Calculated properties

Calculations on the Cl–O complex (Cl_O–O_i) in m-O2Zr (charge -2, spin 1/2, on the O site with 3 Zr at a mean 2.09 Å, about C1 symmetry, nucleus: Zr with 7 O at 2.05 to 2.28 Å, 5.63 Å from the atom with the most spin) with r2SCAN on HSE06 geometries (remark: hardly checked against measurements for such a metal; the orbital term is left out, and may be large; the isotropic part lacks core polarization; in a test radical the isotropic part was over 25% off the all-electron value) yield a ⁹¹Zr anisotropic hyperfine coupling constant b (A∥ = a + 2b) of 0.29 MHz.